Calculations on the (010) facet of As6GaIn5 in Cm, no. 8 (slab thickness = 13.0 Å) with DFT-PBE yield a surface formation energy of 0.46 J/m2.
Calculations on the (110) facet of Fe2NiPt in Pmmm, no. 47 (slab thickness = 6.4 Å) with EAM (force field) yield a surface formation energy of 2.13 J/m2.
With RPBE, we obtain for the (100) facet of CPb3Si2 in I-4m2, no. 119 (slab thickness = 6.2 Å) (remark: doubtful: it includes the strain energy of another functional's geometry) a surface formation energy of 0.09 J/m2.
With DFT-PBE, we obtain for the (010) facet of Ni2Pd4Si3 in Amm2, no. 38 (slab thickness = 21.2 Å) (remark: doubtful: it includes the strain energy of another functional's geometry) a surface formation energy of 1.84 J/m2.
With r2SCAN+rVV10, we obtain for the (100) facet of Co2NiSi6 in I4/mmm, no. 139 (slab thickness = 5.7 Å) (remark: doubtful: it includes the strain energy of another functional's geometry) a surface formation energy of 2.09 J/m2.
With DFT-PBE, we obtain for the (100) facet of ZrSiS (zirconium silicon sulfide) in P4/nmm, no. 129 (slab thickness = 5.3 Å) a surface formation energy of 1.72 J/m2.
Calculations on the (10-11) facet of corundum-type indium sulfide (slab thickness = 5.5 Å) with PW91 (remark: doubtful: it includes the strain energy of another functional's geometry) yield a surface formation energy of 0.28 J/m2.
Calculations on the (110) facet of RbCl (rubidium chloride) in Pm-3m, no. 221 (slab thickness = 11.0 Å) with LAK (remark: doubtful: it includes the strain energy of another functional's geometry) yield a surface formation energy of 0.26 J/m2.
With r2SCAN+rVV10, we obtain for the (10-10) facet of delta′-niobium nitride in P63/mmc, no. 194 (slab thickness = 7.7 Å) (remark: doubtful: it includes the strain energy of another functional's geometry) a surface formation energy of 2.74 J/m2.
With DFT (LDA), we obtain for the (101) facet of Co2B (dicobalt boride) in I4/mcm, no. 140 (slab thickness = 4.8 Å) (remark: doubtful: it includes the strain energy of another functional's geometry) a surface formation energy of 3.36 J/m2.
Calculations on the (010) facet of AsIn4P3 in Cm, no. 8 (slab thickness = 6.3 Å) with PET-MAD-S 1.6 (machine-learned potential) yield a surface formation energy of 0.66 J/m2.
With PET-MAD-S 1.6 (machine-learned potential), we obtain for the (110) facet of B2 AgSc (slab thickness = 9.6 Å) a surface formation energy of 1.29 J/m2.
Calculations on the (11-20) facet of Al4As2PSb in R3m, no. 160 (slab thickness = 10.2 Å) with MACE-MPA-0 (machine-learned potential) yield a surface formation energy of 0.58 J/m2.
Calculations on the (100) surface of In2AlAs3 in I-4m2 (10.5 Å film) with DFT (r2SCAN) yield a surface formation energy of 0.66 J/m2.
With DFT-PBEsol, we obtain for the (100) facet of FeB-type hafnium monosilicide (slab thickness = 13.8 Å) (remark: doubtful: it includes the strain energy of another functional's geometry) a surface formation energy of 2.75 J/m2.
Calculations on the (010) facet of Ge2N2O in Cmc21, no. 36 (slab thickness = 11.6 Å) with DFT-PBE (remark: doubtful: it includes the strain energy of another functional's geometry) yield a surface formation energy of 1.43 J/m2.
With DFT-PBEsol, we obtain for the (100) facet of Fe4Ni in C2/m, no. 12 (slab thickness = 11.5 Å) a surface formation energy of 3.15 J/m2.
Calculations on the (110) facet of CuH2Li in I-42d, no. 122 (slab thickness = 9.0 Å) with PBE+D3(BJ) (remark: doubtful: it includes the strain energy of another functional's geometry) yield a surface formation energy of 0.96 J/m2.
With DFT-PBEsol, we obtain for the (11-20) facet of Ge2PbSi in P3m1, no. 156 (slab thickness = 10.4 Å) a surface formation energy of 0.67 J/m2.
With DFT-PBE, we obtain for the (10-10) facet of lithium-intercalated graphite (C6Li) (slab thickness = 11.2 Å) (remark: doubtful: it includes the strain energy of another functional's geometry) a surface formation energy of 3.81 J/m2.
Calculations on the (001) facet of Fe (iron) in Fm-3m, no. 225 (slab thickness = 13.6 Å) with r2SCAN+rVV10 (remark: doubtful: it includes the strain energy of another functional's geometry) yield a surface formation energy of 4.04 J/m2. In the lab, Fe (bcc, Im-3m) shows a mean surface energy of 2.1 J/m².
Calculations on the (0001) surface of 4H-Ag in P63/mmc (4.8 Å film) with MACE-MPA-0 (machine-learned potential) yield a surface formation energy of 0.69 J/m2. As measured, Ag (Fm-3m) has a mean surface energy of 1.14 J/m² (crystal-vapour).
Calculations on the (100) surface of rutile-type ZrO2 in P42/mnm (9.7 Å film) with MACE-MPA-0 (machine-learned potential) yield a surface formation energy of 0.99 J/m2. Measurements on ZrO2 (phase not stated) find a mean surface energy of 0.6 J/m².
With optB88-vdW, we obtain for the (001) facet of MoW2 in I4/mmm, no. 139 (slab thickness = 18.9 Å) a surface formation energy of 4.13 J/m2.
Calculations on the (010) facet of orthorhombic dimolybdenum carbide (slab thickness = 6.1 Å) with MACE-MPA-0 (machine-learned potential) yield a surface formation energy of 2.92 J/m2.
Calculations on the (111) facet of fcc nickel (slab thickness = 12.2 Å) with DFT-PBE yield a surface formation energy of 1.93 J/m2. Experimentally, Ni (Fm-3m) has a mean surface energy of 2.28 J/m² (solid-vapor surface).
Calculations on the (100) facet of Mg3SSeTe in Imm2, no. 44 (slab thickness = 6.4 Å) with DFT (r2SCAN) (remark: doubtful: it includes the strain energy of another functional's geometry) yield a surface formation energy of 0.52 J/m2.
With PET-MAD-S 1.6 (machine-learned potential), we obtain for the (11-20) facet of CNNbTi in R3m, no. 160 (slab thickness = 9.2 Å) a surface formation energy of 3.13 J/m2.
Calculations on the (001) surface of W3Mo2 in C2/m (5.0 Å film) with DFT (r2SCAN) yield a surface formation energy of 3.57 J/m2.
With DFT (LDA), we obtain for the (0001) facet of dhcp aluminum in P63/mmc, no. 194 (slab thickness = 4.7 Å) a surface formation energy of 0.89 J/m2. When Al (fcc, Fm-3m) is measured, the mean surface energy is 1.14 J/m².
With DFT (r2SCAN), we obtain for the (001) facet of B20 nickel monosilicide in P213, no. 198 (slab thickness = 9.0 Å) a surface formation energy of 0.90 J/m2.
With DFT-PBEsol, we obtain for the (11-20) facet of CdF4Sr in R-3m, no. 166 (slab thickness = 7.9 Å) a surface formation energy of 0.49 J/m2.